Simulation summary

crystal & symmetry & case & method & remark & result \\
\hline
Pd1 Pt1 Se3 Te1 & Pc & (010) surface plane, thickness t = 18.0 Å & MGGAC & - & electron work function 5.0 eV \\
InSb & Cmcm & Ga substituting for In (site 1 of 2), 16.7% Ga & PBEsol & doubtful: it relaxed to a cell whose proportions differ from the given one's by over 8% & density of states N(E) averaged over approximately E_F ± 0.4 eV 0.408 states/eV per atom \\
Pd1 Ta5 & P4/mmm & neutral He_{i} defect, 24-atom supercell & PBEsol & - & density of states N(E) averaged over approximately E_F ± 0.4 eV 0.888 states/eV per atom \\
Cu4 Sn2 Sr1 & I4/mcm & (101) surface plane, thickness t = 5.6 Å & r²SCAN & - & density of states N(E) averaged over approximately E_F ± 0.2 eV 0.506 states/eV per atom \\